DFT results

crystal; symmetry; functional; result
pyrochlore Dy2O7Tc2; -; r2SCAN; "per-atom electron population of the occupied Dy(5d) states 1.1; centre of gravity of the occupied Dy 5d states with respect to the top of the valence band -4.47 eV; per-atom electron population of the occupied Tc(4d) states 4.7; centre of gravity of the occupied Tc 4d states with respect to the top of the valence band -3.47 eV; per-atom electron population of the occupied O(2p) states 4.9; centre of gravity of the occupied O 2p states with respect to the top of the valence band -4.01 eV"
NaCuCo2F8; Cmmm; r2SCAN+U; "magnetization 0.39 T; spin polarisation P(E_F) -43 %"
GeNi3Si2Ti3; P-62m, #189; r2SCAN; "average net Bader charge per Ti atom 1.42 e; average net Bader charge per Ni atom -0.62 e; average net Bader charge per Ge atom -0.62 e; average net Bader charge per Si atom -0.88 e"
Co2Sn5; C2/c, #15; r2SCAN; "average net Bader charge per Co atom -0.49 e; average net Bader charge per Sn atom 0.19 e"